Computed values

With r2SCAN+U, we obtain for Mg2MnVO4 in Pmma a shear modulus of 105 GPa and a Young's modulus of 261 GPa.
Calculations on CuPdO2 in I4122 with r2SCAN+U yield a shear modulus of 41 GPa and a Young's modulus of 114 GPa.
Calculations on HfFeCo2 in P4/mmm with r²SCAN yield a shear modulus of 83 GPa and a Young's modulus of 213 GPa.
Calculations on trigonal discandium carbide (Sc₂C) in P3̄m1 with r²SCAN yield a shear modulus of 34 GPa and a Young's modulus of 91 GPa.
With r2SCAN+D4, we obtain for triclinic S₆O₁₈ in P1̄ a shear modulus of 8 GPa and a Young's modulus of 20 GPa.
Calculations on triclinic ZnCO₃·5H₂O in P1 with r2SCAN+rVV10 yield a shear modulus of 15 GPa and a Young's modulus of 38 GPa.
With r2SCAN+rVV10, we obtain for cubic ZrSb in Fm3̄m a shear modulus of 46 GPa and a Young's modulus of 120 GPa.
Calculations on orthorhombic KGe₂N₃ in Cmc2₁ with r²SCAN yield a shear modulus of 88 GPa and a Young's modulus of 223 GPa.
With r²SCAN, we obtain for tetragonal CsAgS in P4/nmm a shear modulus of 12 GPa and a Young's modulus of 31 GPa.
Calculations on monoclinic Bi₂RuO₆ in C2/c with r²SCAN yield a shear modulus of 51 GPa and a Young's modulus of 129 GPa.
With r²SCAN, we obtain for orthorhombic HfZn₃ in Imma a shear modulus of 43 GPa and a Young's modulus of 114 GPa.
With r²SCAN, we obtain for cubic FeRuRhSn in F4̄3m a shear modulus of 72 GPa and a Young's modulus of 194 GPa.
With LDA, we obtain for Th3SeS2 in P-3m1 a shear modulus of 39 GPa and a Young's modulus of 107 GPa.
With PBEsol, we obtain for tetragonal Ta₂ReC₂ in I4/mmm a shear modulus of 199.5 GPa and a Young's modulus of 497 GPa.
With r²SCAN, we obtain for rhombohedral SrAl₂Sb₂O₇ in R32 a shear modulus of 27 GPa and a Young's modulus of 72 GPa.
Calculations on NdCrO3 in Pnma with r2SCAN+U yield a shear modulus of 100 GPa and a Young's modulus of 255 GPa.